According to r²SCAN, Pb3ZrTi2O9 (P4/mmm) (at 1.5 GPa) has a change in volume of -0.811 %.
At the r²SCAN level, Mn7Pd9 (#139) (at 6 GPa) (remark: not the ground state) shows a change in volume of -3.658 %.
According to r²SCAN, Rh8CuNi (P4/mmm) (at 4 GPa) has a change in volume of -1.487 %.
At the r2SCAN+D3(BJ) level, Na2La2SbCl5 (#139) (at 1 GPa) shows a change in volume of -4.229 %.
According to HSE06+D3, CO2 (Pa-3) (at 2 GPa) (remark: doubtful: two programs disagree under rVV10) has a change in volume of -14.40 %.
At the r2SCAN+D3(BJ) level, Ga2Al2Se3S (P3m1) (at 1 GPa) shows a change in volume of -3.101 %.
According to r²SCAN, BaSrCo4P8 (P4/mmm) (at 3 GPa) has a change in volume of -2.338 %.
At the GGA-PBEsol level, CoPd5 (#155) (at 3 GPa) shows a change in volume of -1.404 %.
According to r²SCAN, Ag3InAl2Se6 (#82) (at 4 GPa) has a change in volume of -6.002 %.
According to r²SCAN, LaLuCu2O6 (#155) (at 8 GPa) has a change in volume of -3.858 %.
At the r2SCAN+rVV10 level, TiMn2Se6 (#164) (at 1 GPa) shows a change in volume of -3.007 %.
According to r²SCAN, Cd2WNbN4 (#187) (at 7.5 GPa) has a change in volume of -3.030 %.
According to r²SCAN, Nb3ZnIn2 (#123) (at 6 GPa) has a change in volume of -3.776 %.
At the HSE level, CsPdC2N2Br (#139) (at 4 GPa) shows a change in volume of -17.56 %.
According to GGA-PBEsol, trirutile-type Li2TiF6 (at 9 GPa) has a change in volume of -11.31 %.
According to r²SCAN, rhombohedral LiNiO2 (at 4 GPa) has a change in volume of -2.609 %.
At the r²SCAN level, LaScAl2O6 (#123) (at 3 GPa) shows a change in volume of -1.328 %.
According to r²SCAN, MoWIr6Ge8 (R3) (at 12 GPa) has a change in volume of -7.296 %.
At the r²SCAN level, AgPt7 (R-3m) (at 5 GPa) shows a change in volume of -1.930 %.
According to HSE, Sr3PbSn2O9 (#164) (at 4 GPa) has a change in volume of -2.411 %.
According to r²SCAN, 21R-SiC (at 2 GPa) has a change in volume of -0.861 %.
According to r²SCAN, Ag3Cu2NiIn2 (#160) (at 10 GPa) has a change in volume of -7.019 %.
According to HSE, Cd3ZnS3Te (P3m1) (at 2 GPa) has a change in volume of -3.455 %.
According to HSE, Al5PSb4 (#82) (at 1.5 GPa) has a change in volume of -2.275 %.